DFT results

PET-OMat-S (machine-learned potential) gives rock-salt BaO (Fm-3m) (-0.5% biaxial strain in the (001) plane) a lowest optical phonon at the zone centre (negative if imaginary) of 80.27 cm⁻¹.